DFT results

Formula  Symmetry  Method  Average volume per atom [Å³ per atom]
Sn2BiAu  #164  PET-MAD-S 1.6 (machine-learned potential)  27.5